Computed values

Compound & Case & Method & Result \\
\hline
gaseous NEtMe & name: ethylmethylaminyl radical & ωB97M-V//ωB97X-D3(BJ) & N 2p component of the MO hosting the attached electron after geometry relaxation of the anion 74 %; H 1s component of the MO hosting the attached electron after geometry relaxation of the anion 22 %; root-mean-square radius of the excess electron's orbital at the optimized anion geometry 1.6 Å \\
gaseous guan & name: the neutral radical of the N,N'-diisopropyl-2-dimethylamidoguanidinato ligand & ωB97M-V//ωB97X-D3(BJ) & N 2p component of the MO hosting the attached electron after geometry relaxation of the anion 88 %; C 2p component of the MO hosting the attached electron after geometry relaxation of the anion 5 %; root-mean-square radius of the excess electron's orbital at the optimized anion geometry 1.8 Å \\
gaseous GeCl(NMe2)2 & name: chlorobis(dimethylamido)germanium & ωB97M-V//ωB97X-D3(BJ) & N 2p component of the MO hosting the attached electron after geometry relaxation of the anion 43 %; Ge 4p component of the MO hosting the attached electron after geometry relaxation of the anion 22 %; Ge 4s component of the MO hosting the attached electron after geometry relaxation of the anion 14 %; H 1s component of the MO hosting the attached electron after geometry relaxation of the anion 9 %; Cl 3p component of the MO hosting the attached electron after geometry relaxation of the anion 5 %; root-mean-square radius of the excess electron's orbital at the optimized anion geometry 2.1 Å \\
gaseous NHCl & name: chlorohydridonitrogen & ωB97M-V//ωB97X-D3(BJ) & N 2p component of the MO hosting the attached electron after geometry relaxation of the anion 85 %; Cl 3p component of the MO hosting the attached electron after geometry relaxation of the anion 13 %; root-mean-square radius of the excess electron's orbital at the optimized anion geometry 1.4 Å \\